Ti4PtNiAl6 (space group Imm2), (001) in-plane biaxial strain of +1%, no out-of-plane cell relaxation / r2SCAN+rVV10 / calculated energy band gap 0.00 eV
Ga3AlPSb3 (space group R3m) / MN12-SX / calculated energy band gap 0.00 eV
CdGeCl6 (space group R-3), on the lattice of CdSnCl6 / DD-r2SCANH / calculated energy band gap 3.53 eV
LaF3 (space group P63/mmc) / LC-ωPBE / calculated energy band gap 15.33 eV; vs measured: LaF3 (P-3c1): band gap = 9.7 eV
TiTaNbCo (space group F-43m), in the unit cell of TiTaMoCo / LDA / calculated energy band gap 0.00 eV
Ba2MgBi2 (space group Cmc21), uniaxial strain ∥ [010]: -0.8% / BLYP / calculated energy band gap 0.59 eV
Sr3In2O6 (space group I4/mmm) / TM / calculated energy band gap 0.98 eV
MgLi2SiS2Se2 (space group P1) / M06 / calculated energy band gap 4.61 eV
rock-salt YN (space group Fm-3m), -0.5% biaxial strain in the (111) plane / HSE06 / calculated energy band gap 1.06 eV; vs measured: unstrained YN (Fm-3m): band gap = 1.5 eV
C6H9BrN2Se2 (space group C2/c) / HSE06+D3 / calculated energy band gap 3.34 eV
Ag2Cr3TaS8 (space group R-3m), up-up-down spin configuration / PBEsol+SOC / calculated energy band gap 0.00 eV
Cs2UO4 (space group I4/mmm) / HSE06 / calculated energy band gap 3.76 eV